First-principles data

CH<sub>2</sub>CCHC(CH<sub>2</sub>)OH_ads on molybdenum (111) by rev-vdW-DF2 → smallest bond length between C of the adsorbate and Mo of the surface 2.21 Å, smallest bond length between O of the adsorbate and Mo of the surface 2.35 Å, maximum C-C bond length within the adsorbate 1.46 Å, C–O bond length in the adsorbate 1.38 Å